Calculated properties

Task: estimate the MPB, on r2SCAN with the gap of HSE06 result for MgAl$_{2}$GeN$_{4}$ (I$\bar{4}$2m).
Answer: least pitch of two waveguides at 1310 nm 1983 nm

Task: estimate the r2SCAN result for TbPt2Cu3 (P6/mmm, no. 191).
Answer: ratio of the second-greatest to the greatest of the three principal plasma energies 0.71, share of sunlight that a flat surface absorbs 33 %, transmittance of daylight through a film 200 nm thick 0.00 %, plasmonic quality −ε1/ε2 at 555 nm 0.52, reflectance at 555 nm 60 % and contrast of the reflectance between polarisations at 555 nm 22 points

Task: estimate the r2SCAN result for MnFe$_{8}$ (R$\bar{3}$).
Answer: density 7.65 g/cm³, energy above competing phases 52 meV/atom, cohesive energy 4.45 eV/atom and states at Fermi level 0.83 per eV per atom

Task: estimate the r2SCAN result for La$_{2}$Ni$_{5}$C$_{3}$ (P4/mbm).
Answer: shear modulus 53 GPa and Young's modulus 143 GPa